Q: What does HSE06 + Boltzmann transport with a constant mean free path give for InTaS2 in P63/mmc (r2SCAN structure) (remark: not checked against measurements; without dispersion, so weakly bound layers or chains may lie too far apart)?
A: The transverse orbital magnetoresistance Δρ/ρ (averaged over three axes, with field times mean free path at 100 T nm) is 1.5 %, the transverse orbital magnetoresistance Δρ/ρ (averaged over three axes, with field times mean free path at 1000 T nm) is 30 %, the longitudinal orbital magnetoresistance Δρ/ρ (averaged over three axes, with field times mean free path at 100 T nm) is 0.39 % and the longitudinal orbital magnetoresistance Δρ/ρ (averaged over three axes, with field times mean free path at 1000 T nm) is 7.0 %.

Q: What does r2SCAN meta-GGA give for the F interstitial in diamond-cubic Ge (ground-state configuration in each charge state)?
A: The relaxation volume (charge -1, Fermi level at the valence band top) is 6.2 Å³, the relaxation volume (charge -1, Fermi level at the conduction band bottom) is -1.2 Å³, the slope of the formation energy with tensile biaxial strain in the (001) plane (charge -1, Fermi level at the valence band top) is -36 meV/% and the slope of the formation energy with tensile strain under uniaxial stress along [110] (charge -1, Fermi level at the valence band top) is -18 meV/%.